According to RPBE, a (10-11)-oriented hexagonal BiLaLi surface in P6<sub>3</sub>/mmc, #194 has an E<sub>ads</sub>(H) from RPBE of -1.07 eV, an E<sub>ads</sub>(N) from RPBE of -3.12 eV and a hydrogen adsorption energy minus nitrogen adsorption energy calculated with the RPBE functional of 2.05 eV.
According to RPBE, a (100)-oriented cubic InMn<sub>3</sub>C surface in Pm-3m, #221 has an E<sub>ads</sub>(H) from RPBE of -0.03 eV, an E<sub>ads</sub> of CH<sub>3</sub> (RPBE) of 0.99 eV and a relative adsorption energy E<sub>ad</sub>(H) − E<sub>ad</sub>(CH<sub>3</sub>) at the RPBE level of -1.02 eV.
At the RPBE level, a (11-20)-oriented rhombohedral Co<sub>4</sub>FeMnGe<sub>2</sub> surface in R-3m, #166 shows an E<sub>ads</sub>(H) from RPBE of -0.67 eV, an E<sub>ads</sub>(N) from RPBE of -0.51 eV and a hydrogen adsorption energy minus nitrogen adsorption energy calculated with the RPBE functional of -0.16 eV.
At the RPBE level, the (010) surface of Co2Ni3Al4 in C2/m shows an E<sub>ads</sub>(H) from RPBE of -0.37 eV, an E<sub>ads</sub> of CH<sub>3</sub> (RPBE) of 0.97 eV and a relative adsorption energy E<sub>ad</sub>(H) − E<sub>ad</sub>(CH<sub>3</sub>) at the RPBE level of -1.34 eV.
At the RPBE level, a (0001)-oriented rhombohedral Bi<sub>3</sub>Ni<sub>13</sub>As<sub>12</sub> surface in R-3m, #166 shows an E<sub>ads</sub>(H) from RPBE of 0.45 eV.
According to RPBE, a (001)-oriented tetragonal Nb<sub>4</sub>N<sub>5</sub> surface in I4/m, #87 has an E<sub>ads</sub>(H) from RPBE of 0.02 eV.
According to RPBE, a (10-11)-oriented rhombohedral InZnCu<sub>3</sub>Sc surface in R3m, #160 has an E<sub>ads</sub>(H) from RPBE of -0.31 eV, an E<sub>ads</sub> of CH<sub>3</sub> (RPBE) of 1.19 eV and a relative adsorption energy E<sub>ad</sub>(H) − E<sub>ad</sub>(CH<sub>3</sub>) at the RPBE level of -1.50 eV.
At the RPBE level, a (010)-oriented orthorhombic PtPr surface in Cmcm, #63 shows an E<sub>ads</sub>(H) from RPBE of -0.27 eV, an E<sub>ads</sub> of CH<sub>3</sub> (RPBE) of 0.70 eV and a relative adsorption energy E<sub>ad</sub>(H) − E<sub>ad</sub>(CH<sub>3</sub>) at the RPBE level of -0.96 eV.
According to RPBE, a (001)-oriented monoclinic Pd<sub>7</sub>Ir<sub>2</sub>Ta<sub>3</sub> surface in C2/m, #12 has an E<sub>ads</sub>(H) from RPBE of -0.17 eV, an E<sub>ads</sub> of OH (RPBE) of -0.90 eV and a relative adsorption energy E<sub>ad</sub>(H) − E<sub>ad</sub>(OH) at the RPBE level of 0.73 eV.
According to RPBE, a (112)-oriented tetragonal BiPt<sub>2</sub>Mg<sub>2</sub>Sb surface in I-42d, #122 has an E<sub>ads</sub>(H) from RPBE of -0.30 eV, an E<sub>ads</sub> of CH<sub>3</sub> (RPBE) of 0.64 eV and a relative adsorption energy E<sub>ad</sub>(H) − E<sub>ad</sub>(CH<sub>3</sub>) at the RPBE level of -0.94 eV.
According to RPBE, a (210)-oriented B2 GaCo surface has an E<sub>ads</sub>(H) from RPBE of -0.52 eV, an E<sub>ads</sub>(S) from RPBE of -1.58 eV and a hydrogen adsorption energy minus sulfur adsorption energy calculated with the RPBE functional of 1.06 eV.
At the RPBE level, a (10-14)-oriented rhombohedral PbAc<sub>2</sub>Te surface in R-3m, #166 shows an E<sub>ads</sub>(H) from RPBE of 0.15 eV, an E<sub>ads</sub> of CO (RPBE) of -0.52 eV and a relative adsorption energy E<sub>ad</sub>(H) − E<sub>ad</sub>(CO) at the RPBE level of 0.67 eV.